Task: estimate the DFT (r2SCAN) result for FePt2 [No. 139].
Answer: resistivity times mean free path along worst axis 15.4 ×10⁻¹⁶ Ω m² and spin polarisation of current 28 %

Q: What does DFT (r2SCAN) give for TbPdZn [No. 189] (remark: metallic, and in good metals electrons carry most of the heat)?
A: The bulk over shear modulus is 3.60, the longitudinal sound speed is 3.76 km/s, the transverse sound speed is 1.69 km/s, the mean sound speed is 1.91 km/s, the Debye temperature is 211 K and the minimum lattice thermal conductivity is 0.55 W/(m K).

Task: estimate the DFT (r2SCAN) result for LaSc7 [No. 225].
Answer: nearest neighbours (La–Sc) 3.33 Å and nearest neighbours (Sc–Sc) 3.33 Å

Q: What does hybrid DFT (HSE06) give for Ac3I2O10 [No. 139]?
A: The calculated least direct gap is 2.35 eV.

Task: estimate the DFT (r2SCAN) result for ScTa4S8 [P63/mmc].
Answer: field gradient Vzz (Sc) -3.56 ×10²¹ V/m², field gradient's asymmetry (Sc) 0.00, quadrupole coupling size (Sc) 18.9 MHz and highest NQR line (Sc) 4.06 MHz

Q: What does hybrid DFT (HSE06) give for Pb2PaVO6 [No. 14]?
A: The calculated least direct gap is 2.57 eV and the calculated band gap with spin-orbit coupling is 2.46 eV.

Q: What does DFT (r2SCAN) give for TiAgIn2 [No. 123]?
A: The wavelength (dip in reflectance) is 630 nm and the reflectance (dip in reflectance) is 50 %.

Q: What does DFT (r2SCAN) give for MnFe3Al4 [No. 123]?
A: The mean Bader basin volume (Mn) is 15.0 Å³, the mean Bader basin volume (Fe) is 16.0 Å³ and the mean Bader basin volume (Al) is 10.3 Å³.

Q: What does DFT (r2SCAN) give for Ca3Ir2Zn3 [No. 63]?
A: The colour CIELAB (L*) is 79, the colour CIELAB (a*) is 0.00, the colour CIELAB (b*) is 0.00 and the colour CIELAB (C*) is 1.

Task: estimate the hybrid DFT (HSE06) result for Y6CTe5 [No. 12].
Answer: calculated band gap 0.00 eV

Q: What does DFT (r2SCAN) give for Tl3O4 [Fd-3m]?
A: The states at the Fermi level is 0.25 per eV per atom.

Task: estimate the DFT (r2SCAN) result for Au12In5Ga2 [No. 12].
Answer: states at the Fermi level per eV per atom of its element (Au 5d) 0.068, states at the Fermi level per eV per atom of its element (In 5s) 0.086, states at the Fermi level per eV per atom of its element (In 5p) 0.31, states at the Fermi level per eV per atom of its element (Ga 4s) 0.091 and states at the Fermi level per eV per atom of its element (Ga 4p) 0.33

Q: What does r2SCAN+rVV10 give for RbAlUS4 [No. 2]?
A: The effective density of valence states at 300 K is 9.6e+20 per cm³, the distance to the next valence band of its spin is 0.00 eV and the distance to the valence top of the other spin is 0.73 eV.

Task: estimate the DFT (r2SCAN) result for KAg2IrF8 [No. 10].
Answer: electrons per atom (filled shells, F 2p) 5.6 and band centre from the Fermi level (filled shells, F 2p) -4.35 eV

Q: What does DFT (r2SCAN) give for Sr4Cu3Al [No. 25]?
A: The absorption of a small sphere in water (400 to 700 nm) is 40 μm²/μm³ and the absorption of a small sphere in water (700 to 1350 nm) is 7.2 μm²/μm³.

Q: What does r2SCAN+U give for ZnV3O8 [No. 8]?
A: The other spins edge below the valence band top is 0.62 eV and the other spins edge above the conduction band bottom is 0.19 eV.

Q: What does DFT (r2SCAN) give for Mg7Ag2 [No. 164]?
A: The nearest neighbours (Mg–Ag) is 2.79 Å and the nearest neighbours (Mg–Mg) is 2.96 Å.

Task: estimate the DFT (r2SCAN) result for Sr2Pd6ZnAs [C2/m].
Answer: field gradient Vzz (Sr) 0.64 ×10²¹ V/m², field gradient's asymmetry (Sr) 0.91, quadrupole coupling size (Sr) 4.75 MHz, highest NQR line (Sr) 0.737 MHz, field gradient Vzz (Zn) -11.0 ×10²¹ V/m² and field gradient's asymmetry (Zn) 0.17

Task: estimate the DFT (r2SCAN) result for Y4Al2O9 [P21/c].
Answer: electron density of states mass 0.51 m_e, effective density of conduction states at 300 K 9.1e+18 per cm³, distance to the next conduction band 0.78 eV, hole mass 9.9 m_e, hole density of states mass 14 m_e and effective density of valence states at 300 K 1.3e+21 per cm³

Task: estimate the DFT (r2SCAN) result for Rb2HfO3 [Cmcm].
Answer: energy above hull 0.0 meV/atom, cohesive energy 5.43 eV/atom, density 5.69 g/cm³ and formation energy with spin-orbit coupling -2.697 eV/atom

Q: What does r2SCAN+rVV10 give for MgGeI4 [No. 12]?
A: The quadrupole coupling size (Ge) is 1.28 MHz and the highest NQR line (Ge) is 0.204 MHz.

Task: estimate the r2SCAN+rVV10 shifted to the HSE06 gap result for C19H13BrO3S [No. 2].
Answer: refractive index at long wavelengths 1.89, electronic permittivity 3.55, refractive index at 589 nm 1.96, birefringence at long wavelengths 0.417, birefringence at 589 nm 0.498 and Abbe number 15

Task: estimate the DFT (r2SCAN) result for Zr3Ti3Ga2Si [No. 189].
Answer: volume 18.3 Å³ per atom

Task: estimate the DFT (r2SCAN) result for ThNbN3 [Cmcm].
Answer: field gradient Vzz (Th) 9.98 ×10²¹ V/m², field gradient's asymmetry (Th) 0.72, quadrupole coupling size (Th) 750 MHz, highest NQR line (Th) 208 MHz, field gradient Vzz (Nb) -13.1 ×10²¹ V/m² and field gradient's asymmetry (Nb) 0.13

Task: estimate the DFT (r2SCAN) result for K3GaH6 [Cmc21].
Answer: electron density of states mass 2.2 m_e, effective density of conduction states at 300 K 8.3e+19 per cm³, distance to the next conduction band 0.00 eV, hole mass 2.5 m_e, hole density of states mass 6.3 m_e and effective density of valence states at 300 K 4e+20 per cm³

Q: What does DFT (r2SCAN) give for La4PdAu3 [No. 25]?
A: The plasma frequency is 3.86 eV, the rms Fermi velocity is 4.34 ×10⁵ m/s, the resistivity times mean free path is 15.2 ×10⁻¹⁶ Ω m², the lowest plasma frequency is 3.48 eV, the highest plasma frequency is 4.17 eV and the resistivity times mean free path along best axis is 13.8 ×10⁻¹⁶ Ω m².

Task: estimate the DFT (r2SCAN) result for ScNbRu2 [No. 123].
Answer: mean interband ε2 from 800 to 2500 nm 24

Q: What does DFT (r2SCAN) give for C14H15FeNO2 [No. 4]?
A: The r2SCAN gap without the coupling is 2.96 eV.

Q: What does DFT (r2SCAN) give for Ti5TaRh6 [Immm]?
A: The energy of formation is -0.78 eV per atom.

Task: estimate the DFT (r2SCAN) result for Na2Sn2Ge2O7 [P-3].
Answer: volume 14.9 Å³ per atom

Task: estimate the r2SCAN+U result for Li3MnSbO6 [No. 5].
Answer: electrons per atom (filled shells, Mn 3d) 4.8, band centre from the valence band top (filled shells, Mn 3d) -3.35 eV, electrons per atom (filled shells, Sb 5s) 0.7, band centre from the valence band top (filled shells, Sb 5s) -7.39 eV, electrons per atom (filled shells, Sb 5p) 1.0 and band centre from the valence band top (filled shells, Sb 5p) -4.24 eV

Q: What does r2SCAN+rVV10 give for SnSbP [No. 8]?
A: The volume is 26.8 Å³ per atom.